Q: What does DFT (PBEsol) give for Mg6N2PSb (P4/mmm)?
A: The harmonic average of the effective mass of holes over crystal directions is 0.226 m_0, the GH is 70.61 GPa, the E_Hill is 167.8 GPa, the elastic stiffness c11 is 172.1 GPa and the elastic stiffness c12 is 51.34 GPa.

Q: What does optB88-vdW give for ordered Sn0.5Si0.5O2 (P-421m) (using the SnGeO4 cell parameters)?
A: The harmonic average of the effective mass of holes over crystal directions is 1.753 m_0.

Task: estimate the vdW-DF-cx result for GeO6Pb2Zr (Amm2) (ordered, space group Amm2, 50% unlike pairs).
Answer: harmonic average of the effective mass of holes over crystal directions 0.531 m_0

Task: estimate the DFT (PBE) result for ordered W0.5Mo0.5SeTe (P3m1).
Answer: harmonic average of the effective mass of holes over crystal directions 1.042 m_0

Q: What does DFT (PBEsol) give for Cl4PtRb2 (P4/mmm) (remark: doubtful)?
A: The harmonic average of the effective mass of holes over crystal directions is 6.787 m_0.

Measurements on O2Ti (anatase, I41/amd) find a hole mass of 0.8 m_e.
Q: What does PBEsol+U give for O2Ti (Pnma)?
A: The harmonic average of the effective mass of holes over crystal directions is 2.996 m_0.

Q: What does optB88-vdW give for ordered InCl0.75Br0.25 (P4/mmm) (at a pressure of 4.5 GPa)?
A: The harmonic average of the effective mass of holes over crystal directions is 0.179 m_0.

Q: What does DFT (PBE) give for CaO6PbSnTi (I-4) (remark: doubtful)?
A: The harmonic average of the effective mass of holes over crystal directions is 1.554 m_0.

Task: estimate the DFT (r2SCAN) result for MgZn3O4 (P3m1) (-0.8% biaxial strain in the (0001) plane).
Answer: harmonic average of the effective mass of holes over crystal directions 0.779 m_0, strain energy 0.957 meV/atom and mean in-plane stress σ∥ (positive = tensile) -1.683 GPa

Task: estimate the LAK result for AgBrClIn (Amm2) (remark: doubtful).
Answer: harmonic average of the effective mass of holes over crystal directions 0.801 m_0

Task: estimate the LDA+U result for ordered CuIn0.5Al0.5O2 (Imm2).
Answer: harmonic average of the effective mass of holes over crystal directions 2.707 m_0

Task: estimate the DFT (r2SCAN) result for ClK.
Answer: harmonic average of the effective mass of holes over crystal directions 1.680 m_0